Computed values

## orthorhombic La<sub>2</sub>CoO<sub>4</sub>
G0W0 from HSE06 results
spin-conserving E<sub>g</sub>^dir (G0W0/HSE06): 3.52 eV
CBM exchange splitting (G0W0, HSE06 starting point): 0.00 eV
G0W0 quasiparticle band gap with an HSE06 starting point: 3.52 eV
valence band edge spin splitting (HSE06+G0W0): 0.00 eV

## CuCrO2 (space group R-3m)
G0W0 from HSE06 results
spin-conserving E<sub>g</sub>^dir (G0W0/HSE06): 3.52 eV
CBM exchange splitting (G0W0, HSE06 starting point): 0.00 eV
G0W0 quasiparticle band gap with an HSE06 starting point: 3.32 eV
valence band edge spin splitting (HSE06+G0W0): 0.00 eV
measured: band gap 3.2 eV